We ran r²SCAN+U on GdMnGe2O7 (Cmme) (at 300 K) and found that its κ_lat is 7.1 W/mK, its kL (no isotope scattering) is 7.2 W/mK, its κL at 100 nm grain size is 4.5 W/mK, its lattice heat diffusivity is 2.7 mm²/s, its volumetric heat capacity at constant volume is 2.65 MJ/(m³ K) and its heat-capacity-weighted anharmonic linewidth-to-frequency ratio in percent is 1.3.

We ran r²SCAN on brookite titanium dioxide (#61) (absolute temperature 300 K) and found that its κ_lat is 5.5 W/mK, its kL (no isotope scattering) is 5.5 W/mK, its κL at 100 nm grain size is 4.4 W/mK, its lattice heat diffusivity is 1.9 mm²/s, its volumetric heat capacity at constant volume is 2.86 MJ/(m³ K) and its heat-capacity-weighted anharmonic linewidth-to-frequency ratio in percent is 3.7. Experiment gives TiO2 (tetragonal) a thermal conductivity of 8 W/(m K).